Calculated properties

According to PET-OMat-S (machine-learned potential), Ti2WMoC4 in C2/m has an E_form of -0.47 eV per atom. According to GGA-PBEsol, AgVS2 in P63/mmc has an E_form of -0.68 eV per atom. According to HSE, VWSi2C4 in P3m1 (remark: doubtful: it includes the strain energy of another functional's geometry) has an E_form of 0.07 eV per atom. At the r²SCAN level, Fe5Ni6Ge in Immm shows an E_form of -0.12 eV per atom.